ScFeSi (space group Pnma)
functional: DFT (r2SCAN)
magnetic moment: 0.0 Bohr magnetons per atom

Ca3SnTe4 (space group P4/mmm)
functional: hybrid DFT (HSE06)
ΔH<sub>f</sub>: -1.4 eV per atom

Ti<sub>2</sub>CoAl<sub>8</sub> (space group P4/mmm)
functional: DFT (r2SCAN)
modulus of rigidity: 81 GPa
Young's modulus (Y): 198 GPa

MgHgSi<sub>2</sub>P<sub>4</sub> (space group I-4)
functional: hybrid DFT (HSE06)
calculated energy gap: 2.2 eV

Ti<sub>2</sub>GeN (space group P6<sub>3</sub>/mmc), double counting: following, bands: r2scan, kelvin: 600, wavelength: 5000
functional: r²SCAN+DMFT at 600 K with no U on the anions, paramagnetic, from the conductivity under 0.5 eV
DMFT plasma frequency from the optical conductivity below 0.5 eV: 5.45 eV

ScB<sub>3</sub>O<sub>6</sub> (space group C2)
functional: DFT (r2SCAN)
modulus of rigidity: 26 GPa
Young's modulus (Y): 70 GPa

zinc-blende GaAs (space group F-43m)
functional: DFT (r2SCAN)
r2SCAN λ<sub>ep</sub> at a hole doping of 0.05 h⁺/atom: 0.218
Allen–Dynes log-average phonon frequency (0.05 holes/atom, r2SCAN): 17.8 meV
r2SCAN superconducting transition temperature from anisotropic theory with 0.05 holes per atom: 0.0 K
r2SCAN T<sub>c</sub> for p-type doping of 0.05 holes per atom: 0.0 K

Dy3Al4 (space group Immm)
functional: DFT (r2SCAN)
average volume per atom: 23 Å³/atom

β-NiAl
functional: G0W0 from r²SCAN
hot-electron lifetime at 2 eV (G0W0): 9.0 fs
G0W0 electron inelastic scattering length at 2 eV: 6.6 nm
G0W0 electron inelastic scattering length at 5 eV: 3.4 nm
G0W0 hole lifetime at 2 eV: 5.2 fs
hole λ<sub>inel</sub> (2 eV, G₀W₀): 0.9 nm

Na<sub>2</sub>PtO<sub>2</sub> (space group Immm)
functional: DFT (r2SCAN)
crystal density: 6.71 g/cm^3
formation energy with respect to competing phases: -30 meV/atom
atomisation energy per atom: 3.95 eV per atom

Ni<sub>3</sub>(PO<sub>4</sub>)(P<sub>2</sub>O<sub>7</sub>) (space group P2<sub>1</sub>/c)
functional: hybrid DFT (HSE06)
remark: the magnetic order is undecided
magnetic moment: 0.0 Bohr magnetons per atom

HfTiB<sub>4</sub> (space group P6/mmm)
functional: DFT (r2SCAN)
calculated energy gap: 0.0 eV

TiP-type ZrAs
functional: phonons alone in r²SCAN, at 300 K
electron mean free path λ at 300 K (r2SCAN, with any SOC correction): 7.7 nm
phonon contribution to the electrical resistivity at 300 K at the r2SCAN level, with any spin-orbit coupling (SOC) correction included: 36.96 uOhm cm

PbZrO<sub>4</sub> (space group I4<sub>1</sub>/a)
functional: r²SCANh
calculated energy gap: 2.9 eV

CaSc<sub>2</sub>O<sub>4</sub> (space group Pmmn)
functional: DFT (r2SCAN)
magnetic moment: 0.0 Bohr magnetons per atom

Sc<sub>4</sub>GeTe<sub>3</sub> (space group Cmmm)
functional: r²SCAN, for the best-conducting or the mean polarisation
remark: above a zero of ε1 at 1.04 eV that is too damped to count
energy ħω_pl of the lowest plasma resonance (highest-conductivity or mean polarisation): 16.80 eV